BaSrCaFeO6 [F-43m] by r2SCAN+U => states at the Fermi level per eV per atom of its element (Ba 5d) 0.043, states at the Fermi level per eV per atom of its element (Sr 4d) 0.050, states at the Fermi level per eV per atom of its element (Ca 3d) 0.014, states at the Fermi level per eV per atom of its element (Fe 3d) 0.012, states at the Fermi level per eV per atom of its element (O 2p) 0.61
CsLuCuTe3 [P21/m] by r2SCAN+rVV10 => states at the Fermi level per eV per atom of its element (Lu 5d) 0.17, states at the Fermi level per eV per atom of its element (Lu 4f) 0.005, states at the Fermi level per eV per atom of its element (Cu 3d) 0.43, states at the Fermi level per eV per atom of its element (Te 5s) 0.007, states at the Fermi level per eV per atom of its element (Te 5p) 0.56
La$_{12}$Pd$_{5}$In [Immm] by r²SCAN => states at the Fermi level per eV per atom of its element (La 5d) 0.99, states at the Fermi level per eV per atom of its element (La 4f) 0.10, states at the Fermi level per eV per atom of its element (Pd 4d) 0.11, states at the Fermi level per eV per atom of its element (In 5s) 0.024, states at the Fermi level per eV per atom of its element (In 5p) 0.44
Y$_{2}$Fe$_{2}$Rh$_{3}$B$_{4}$ [Fmmm] by r²SCAN => states at the Fermi level per eV per atom of its element (Y 4d) 0.58, states at the Fermi level per eV per atom of its element (Fe 3d) 0.46, states at the Fermi level per eV per atom of its element (Rh 4d) 0.29, states at the Fermi level per eV per atom of its element (B 2p) 0.19
Y$_{2}$MgAg$_{2}$ [P4/mbm] by r²SCAN => states at the Fermi level per eV per atom of its element (Y 4d) 1.68, states at the Fermi level per eV per atom of its element (Ag 4d) 0.053
MoCrMn [Imma] by r²SCAN => states at the Fermi level per eV per atom of its element (Mo 4d) 1.03, states at the Fermi level per eV per atom of its element (Cr 3d) 1.03, states at the Fermi level per eV per atom of its element (Mn 3d) 0.86
Pd$_{3}$Au$_{4}$In [Immm] by r²SCAN => states at the Fermi level per eV per atom of its element (Pd 4d) 0.34, states at the Fermi level per eV per atom of its element (Au 5d) 0.11, states at the Fermi level per eV per atom of its element (In 5s) 0.093, states at the Fermi level per eV per atom of its element (In 5p) 0.39
Hf$_{2}$OsH$_{2}$ [I4/mmm] by r²SCAN => states at the Fermi level per eV per atom of its element (Hf 5d) 0.21, states at the Fermi level per eV per atom of its element (Os 5d) 0.083, states at the Fermi level per eV per atom of its element (H 1s) 0.002
Ru$_{4}$RhPt [C2/m] by r²SCAN => states at the Fermi level per eV per atom of its element (Ru 4d) 0.93, states at the Fermi level per eV per atom of its element (Rh 4d) 0.93, states at the Fermi level per eV per atom of its element (Pt 5d) 0.52
MnPd$_{6}$Cu$_{2}$ [C2/m] by r²SCAN => states at the Fermi level per eV per atom of its element (Mn 3d) 0.11, states at the Fermi level per eV per atom of its element (Pd 4d) 0.67, states at the Fermi level per eV per atom of its element (Cu 3d) 0.23
Sc$_{5}$Te [Cm] by r²SCAN => states at the Fermi level per eV per atom of its element (Sc 3d) 0.69, states at the Fermi level per eV per atom of its element (Te 5s) 0.005, states at the Fermi level per eV per atom of its element (Te 5p) 0.051
Pb$_{2}$SbBr [R$\bar{3}$m] by r2SCAN+rVV10 => states at the Fermi level per eV per atom of its element (Pb 6s) 0.00, states at the Fermi level per eV per atom of its element (Pb 6p) 0.002, states at the Fermi level per eV per atom of its element (Sb 5s) 0.001, states at the Fermi level per eV per atom of its element (Sb 5p) 0.001, states at the Fermi level per eV per atom of its element (Br 4p) 0.00
Eu$_{2}$AuGe$_{3}$ [Fmmm] by r²SCAN => states at the Fermi level per eV per atom of its element (Eu 5d) 0.29, states at the Fermi level per eV per atom of its element (Eu 4f) 0.69, states at the Fermi level per eV per atom of its element (Au 5d) 0.046, states at the Fermi level per eV per atom of its element (Ge 4s) 0.010, states at the Fermi level per eV per atom of its element (Ge 4p) 0.15
Ba$_{5}$Ni$_{2}$ [C2/c] by r²SCAN => states at the Fermi level per eV per atom of its element (Ba 5d) 0.82, states at the Fermi level per eV per atom of its element (Ni 3d) 0.23
UPt2Si2 [P4/nmm] by r²SCAN => states at the Fermi level per eV per atom of its element (U 6d) 0.46, states at the Fermi level per eV per atom of its element (U 5f) 0.85, states at the Fermi level per eV per atom of its element (Pt 5d) 0.23, states at the Fermi level per eV per atom of its element (Si 3p) 0.21
Ca$_{3}$Rh$_{4}$P$_{4}$ [I$\bar{4}$3m] by r²SCAN => states at the Fermi level per eV per atom of its element (Ca 3d) 0.33, states at the Fermi level per eV per atom of its element (Rh 4d) 0.79, states at the Fermi level per eV per atom of its element (P 3p) 0.49
Mg$_{2}$AgGa$_{7}$ [P$\bar{4}$m2] by r²SCAN => states at the Fermi level per eV per atom of its element (Ag 4d) 0.065, states at the Fermi level per eV per atom of its element (Ga 4s) 0.062, states at the Fermi level per eV per atom of its element (Ga 4p) 0.21
ordered La$_{2}$AsSe$_{0.75}$S$_{0.25}$ [R$\bar{3}$m] by r2SCAN+rVV10 => states at the Fermi level per eV per atom of its element (La 5d) 0.60, states at the Fermi level per eV per atom of its element (La 4f) 0.11, states at the Fermi level per eV per atom of its element (As 4s) 0.001, states at the Fermi level per eV per atom of its element (As 4p) 0.072, states at the Fermi level per eV per atom of its element (Se 4p) 0.059, states at the Fermi level per eV per atom of its element (S 3p) 0.053
V$_{5}$Pt$_{4}$Ga [P4/mmm] by r²SCAN => states at the Fermi level per eV per atom of its element (V 3d) 0.92, states at the Fermi level per eV per atom of its element (Pt 5d) 0.19, states at the Fermi level per eV per atom of its element (Ga 4s) 0.016, states at the Fermi level per eV per atom of its element (Ga 4p) 0.091
Mn22NiC6 [Fm-3m] by r²SCAN => states at the Fermi level per eV per atom of its element (Mn 3d) 0.57, states at the Fermi level per eV per atom of its element (Ni 3d) 0.33, states at the Fermi level per eV per atom of its element (C 2p) 0.092
Sm2CoGe2 [C2/m] by r²SCAN => states at the Fermi level per eV per atom of its element (Sm 5d) 0.61, states at the Fermi level per eV per atom of its element (Co 3d) 0.87, states at the Fermi level per eV per atom of its element (Ge 4s) 0.016, states at the Fermi level per eV per atom of its element (Ge 4p) 0.21
BaPtAs [I4$_{1}$md] by r2SCAN+rVV10 => states at the Fermi level per eV per atom of its element (Ba 5d) 0.26, states at the Fermi level per eV per atom of its element (Pt 5d) 0.43, states at the Fermi level per eV per atom of its element (As 4s) 0.018, states at the Fermi level per eV per atom of its element (As 4p) 0.67
La$_{3}$RuCu [P$\bar{1}$] by r²SCAN => states at the Fermi level per eV per atom of its element (La 5d) 0.75, states at the Fermi level per eV per atom of its element (La 4f) 0.066, states at the Fermi level per eV per atom of its element (Ru 4d) 0.27, states at the Fermi level per eV per atom of its element (Cu 3d) 0.065
Sr$_{4}$Ru$_{4}$O$_{11}$ [P1] by r²SCAN => states at the Fermi level per eV per atom of its element (Sr 4d) 0.026, states at the Fermi level per eV per atom of its element (Ru 4d) 0.56, states at the Fermi level per eV per atom of its element (O 2p) 0.088